First-principles data

Bi2In2Se5 [P-3m1], neutral vacant Se site (VSe) (next to 3 Bi), relative to the pure elements, supercell of 36 atoms; SevenNet-0+D3(BJ) (machine-learned potential); formation energy 1.57 eV